Calculated properties

Compound & Case & Functional & Remark & Etch product desorption energy [eV] \\
\hline
(010) facet of YF3 & reaction Y(acac)2* + F* → Y vacancy + YF(acac)2(g) at a top Y atom (originally bonded to 8 F), cell area 1.66 nm² & RPBE//r²SCAN+rVV10 & not checked against measurements; a state may be metastable & 0.80 \\